When one NH3 molecule in amorphous SiCN:H with a hydrogen content of 21 at.% (simulation cell Si46N32C26H28) (at one cell's bottleneck, in a ring of 9 Si, 3 C and 6 N atoms, centred 1.9 Å from the nearest atom of the undisturbed glass, closest contact H to H 1.66 Å) is calculated with r²SCAN+rVV10 (remark: the glass is a bond-switching model; for the intact gas, which may also react with the glass), the jump distance is 2.5 angstrom, the max. net displacement of a matrix atom in the diffusion jump is 0.7 angstrom, the Em of that single hop from its higher-energy site (coarser settings) is 0.76 eV and the diffusion barrier of that individual hop from its more stable site, with coarser settings is 0.79 eV.

When one Kr atom in organosilica glass (SiCOH) with Si:CH3 = 3:2 (model composition Si27C18O45H54) (at one cell's bottleneck, centred 1.68 Å from the nearest atom of the undisturbed glass, closest contact Kr to H 2.74 Å) is calculated with r²SCAN+rVV10 (remark: the glass is a bond-switching model), the jump distance is 6.9 angstrom, the max. net displacement of a matrix atom in the diffusion jump is 2.2 angstrom, the Em of that single hop from its higher-energy site (coarser settings) is 0.49 eV and the diffusion barrier of that individual hop from its more stable site, with coarser settings is 0.62 eV.